Simulation summary

At the r2SCAN-D4//ωB97X-D3(BJ) level, gaseous OsMe⁻ (triplet, anion of: methylosmium) (remark: the singlet is spin-contaminated, so the true gap is probably about twice this; a ground state's spin is unsure) shows an electronic energy of the singlet relative to the triplet of 0.42 eV.

At the PBE0-D3(BJ)//ωB97X-D3(BJ) level, gaseous S2 (name: disulfur) (remark: the singlet is spin-contaminated, so the true gap is probably about twice this) shows an electronic energy of the singlet relative to the triplet of 0.23 eV.

At the B2GP-PLYP-D3(BJ)//ωB97X-D3(BJ) level, gaseous Mo(C4H6) (name: (butadiene)molybdenum) (remark: the singlet is spin-contaminated, so the true gap is probably about twice this; a ground state's spin is unsure) shows an electronic energy of the singlet relative to the triplet of 0.30 eV.

At the B2GP-PLYP-D3(BJ)//ωB97X-D3(BJ) level, gaseous NiH2 (name: nickel dihydride) (remark: a ground state's spin is unsure) shows an electronic energy of the singlet relative to the triplet of -0.54 eV.